DFT results

| Compound | System | Method | Remark | Mean energy of the second-lowest majority-spin Nb d level in the conduction band above the valence band edge [eV] | E − EV at the bottom of the second-lowest majority-spin Nb d conduction-band level [eV] | top of the second-lowest spin-majority Nb d sub-band lying in the conduction band relative to the valence band maximum [eV] | Occupation of the second-lowest resonant Nb d level in the conduction band, spin-majority channel [%] | Nb weight of the second-lowest majority-spin Nb d level in the CB [%] |
|---|---|---|---|---|---|---|---|---|
| Nb_Mg-doped MgZnO₂ (Pmc21) at 6.25% site fraction, 1.3×10²¹ Nb/cm³ | ordered alloy, periodic dopants in charge state q = 0, undoped lattice parameters from r2SCAN, w/o SOC | LAK on r2SCAN geometries | not checked against measurements | 5.33 | 5.11 | 6.05 | 0.0 | 60 |
| InGaZnO4 (R3m) with Nb on 6.25% of the In sites (7.7×10²⁰ cm⁻³) | crystal with Ga and Zn in separate layers, periodic array of neutral dopants, at the undoped r2SCAN lattice, site symmetry 3m, no spin-orbit coupling | TASK on r2SCAN geometries | not checked against measurements; another form is close in energy, and other methods may prefer it; dopant states pin the Fermi level, so the carrier count is an estimate | 3.57 | 3.56 | 3.57 | 0.0 | 78 |